DFT results

Q: What does HSE06 give for Re₃La₂O₉ (Imma, no. 74)?
A: The calculated band gap is 2.29 eV.

Q: What does r2SCAN give for Ga₄Mg₇ (P6̄m2, no. 187)?
A: The magnetic moment is 0.00 μB/atom.

Task: estimate the r2SCAN+U result for Fe₈MgCa₄O₁₇ (C2, no. 5).
Answer: bulk modulus 154 GPa

Q: What does r2SCAN give for Ni₃Cr₃V (P6̄m2, no. 187) (remark: the magnetic order is undecided)?
A: The magnetic moment is 0.00 μB/atom.